Crystal; Symmetry; Case; Functional; Remark; Result
Ir on Pt's site beside a vacancy of Se in free-standing monolayer 1T-PtSe2; -; -; HSE06; "depends on the cell's size; not checked against measurements"; binding energy of the complex (neutral pair from neutral constituents, > 0 is attractive) 0.48 eV
pair of adjacent S vacancies in the same atomic plane of a freestanding 2H-MoS₂ monolayer; -; -; rev-vdW-DF2; not checked against measurements; binding energy of the complex (neutral pair from neutral constituents, > 0 is attractive) 0.04 eV
TiSi₂; No. 70; paired Ti and Si vacancies, with a the shortest axis and c the longest; GGA-PBEsol; not checked against measurements; binding energy of the complex (Si vacancy and Ti vacancy, > 0 is attractive) 0.54 eV
HfAl; No. 63; substitutional Al on the Hf sublattice paired with a single Hf vacancy; r²SCAN; "not checked against measurements; its lowest form is Al vacancy plus 2 × Al on Hf's site"; binding energy of the complex (Al vacancy and 2 × Al on Hf's site, > 0 is attractive) 0.86 eV
CuAl; C2/m; Al vacancy, cell with β = 125°; GGA-PBEsol; "not checked against measurements; its lowest form is Cu vacancy plus Cu on Al's site"; binding energy of the complex (Cu vacancy and Cu on Al's site, > 0 is attractive) -0.01 eV
Al₃Ti; No. 139; substitutional Al on the Ti sublattice paired with a single Ti vacancy, D022 structure; RPBE; not checked against measurements; binding energy of the complex (Ti vacancy and Al on Ti's site, > 0 is attractive) 0.09 eV
HfSi; No. 62; substitutional Hf on the Si sublattice paired with a single Si vacancy; RPBE; not checked against measurements; binding energy of the complex (Si vacancy and Hf on Si's site, > 0 is attractive) 1.23 eV
free-standing 2H-MoTe₂ monolayer with one Mo atom replaced by vanadium and one H atom adsorbed beside it; -; -; HSE06; "the same atoms are lower as another defect; not checked against measurements"; binding energy of the complex (neutral pair from neutral constituents, > 0 is attractive) 1.04 eV
NiSi; No. 62; substitutional Si on the Ni sublattice paired with a single Ni vacancy; r²SCAN; not checked against measurements; binding energy of the complex (Ni vacancy and Si on Ni's site, > 0 is attractive) 0.26 eV
in-plane Te divacancy in free-standing monolayer GaTe; -; -; rev-vdW-DF2; "depends on the cell's size; not checked against measurements"; binding energy of the complex (neutral pair from neutral constituents, > 0 is attractive) 0.37 eV
Ta_W–H_ad defect pair in a free-standing trigonal-prismatic (2H) WS₂ monolayer; -; -; HSE06; "the same atoms are lower as another defect; not checked against measurements"; binding energy of the complex (neutral pair from neutral constituents, > 0 is attractive) 1.74 eV
RuAl; No. 221; missing Al atom (v_{Al}); RPBE; "not checked against measurements; its lowest form is Ru vacancy plus Ru on Al's site; uses lower magnetic states in which it wasn't relaxed"; binding energy of the complex (Ru vacancy and Ru on Al's site, > 0 is attractive) 0.09 eV